Computed values

| crystal | symmetry | case | method | remark | computed band gap Eg [eV] | experiment |
|---|---|---|---|---|---|---|
| Sc4YAl3N8 | R3m | - | HSE06 | - | 1.26 | - |
| MnGaSi | I4/mmm, tetragonal | biaxial ε∥ = -1%, (001) plane | WC | - | 0.00 | - |
| CaAuZn2Ge | I4mm, tetragonal | - | AM05 | - | 0.00 | - |
| Cs2Rb2NaAg3S4 | Fmm2, orthorhombic | - | HSE06 | - | 2.07 | - |
| Gd3GaC | Pm-3m, cubic | - | HSE06 | - | 0.00 | - |
| VMoS4 | Pm, monoclinic | constrained to the ZrMoS4 lattice | rVV10 | - | 0.00 | - |
| low-cristobalite AlPO4 | C2221, orthorhombic | - | GAM | - | 5.35 | AlPO4 (phase not stated): optical gap = 8.1 eV |
| ZnIn2SnN4 | I-4, tetragonal | - | r2SCAN | doubtful: the gap is so narrow that the bands may be crossed or inverted | 0.09 | - |
| Te | R-3, rhombohedral | 0.5 GPa | TASK | - | 1.29 | Te (P3121) at ambient pressure: band gap = 0.34 eV (300 K) |
| Sr3Ti2SnO9 | P-3m1 | -3.6% uniaxial strain along [11-20], other dimensions held | HSE06 | - | 4.20 | - |
| LaScSi | P4/nmm, tetragonal | - | optB86b-vdW | - | 0.00 | - |
| BaSrPdPtH8 | Cm, monoclinic | - | HSE06 | - | 2.74 | - |
| IrRu2 | I4/mmm, tetragonal | constrained to the IrPt2 lattice | LDA | - | 0.00 | - |
| LiLa2FeO6 | R-3 | - | HSE06 | not the ground state; doubtful: two programs disagree under PBEsol | 2.65 | - |
| Sc5Te | P4/mmm, tetragonal | - | HISS | - | 0.00 | - |
| TiGeSi | Cmmm, orthorhombic | - | r2SCAN | - | 0.00 | - |